Computed values

With DFT (r2SCAN), we obtain for Ca$_{2}$PdSiC$_{6}$ [No. 187] a share of sunlight that a flat surface absorbs of 44 %, a plasmonic quality −ε1/ε2 at 800 nm of 1.40, a reflectance at 800 nm of 64 %, a transmittance of daylight through a film 10 nm thick of 62 % and a contrast of the reflectance between polarisations at 800 nm of 59 points.
Calculations on BaIrSn$_{3}$ intermetallic [No. 107] with DFT (r2SCAN) yield a share of sunlight that a flat surface absorbs of 43 %, a plasmonic quality −ε1/ε2 at 800 nm of 0.41, a reflectance at 800 nm of 62 %, a transmittance of daylight through a film 10 nm thick of 29 % and a contrast of the reflectance between polarisations at 800 nm of 21 points.
Calculations on ScPt$_{2}$Al intermetallic [No. 194] with DFT (r2SCAN) yield a share of sunlight that a flat surface absorbs of 44 %, a plasmonic quality −ε1/ε2 at 633 nm of 0.00, a reflectance at 633 nm of 50 %, a transmittance of daylight through a film 10 nm thick of 32 %, a contrast of the reflectance between polarisations at 633 nm of 1 points and a ratio of the second-greatest to the greatest of the three principal plasma energies of 1.
Calculations on Ca$_{2}$Au$_{2}$Pb intermetallic [No. 127] with DFT (r2SCAN) yield a share of sunlight that a flat surface absorbs of 33 %, a plasmonic quality −ε1/ε2 at 300 nm of 0.25, a reflectance at 300 nm of 41 %, a transmittance of daylight through a film 10 nm thick of 26 % and a contrast of the reflectance between polarisations at 300 nm of 7 points.
With DFT (r2SCAN), we obtain for Sr2Mg11Cd6 [R-3m] a share of sunlight that a flat surface absorbs of 23 %, a plasmonic quality −ε1/ε2 at 350 nm of 2.07, a reflectance at 350 nm of 76 %, a transmittance of daylight through a film 10 nm thick of 23 %, a contrast of the reflectance between polarisations at 350 nm of 2 points and a ratio of the second-greatest to the greatest of the three principal plasma energies of 0.98.
Calculations on lithium gold indium antimonide (Li$_{6}$Au$_{3}$In$_{2}$Sb) [No. 119] with DFT (r2SCAN) yield a share of sunlight that a flat surface absorbs of 34 %, a plasmonic quality −ε1/ε2 at 633 nm of 1.38, a reflectance at 633 nm of 70 %, a transmittance of daylight through a film 10 nm thick of 60 %, a contrast of the reflectance between polarisations at 633 nm of 4 points and a ratio of the second-greatest to the greatest of the three principal plasma energies of 1.
With DFT (r2SCAN), we obtain for PdIn$_{2}$Sn$_{2}$ intermetallic [No. 100] a share of sunlight that a flat surface absorbs of 26 %, a plasmonic quality −ε1/ε2 at 532 nm of 0.92, a reflectance at 532 nm of 74 % and a transmittance of daylight through a film 10 nm thick of 15 %.
Calculations on CaNiGe2 [Cmcm] with DFT (r2SCAN) yield a share of sunlight that a flat surface absorbs of 45 %, a plasmonic quality −ε1/ε2 at 633 nm of 0.07, a reflectance at 633 nm of 46 %, a transmittance of daylight through a film 10 nm thick of 41 %, a contrast of the reflectance between polarisations at 633 nm of 6 points and a mean ε2 of the transitions between bands from 800 to 2500 nm of 23.5.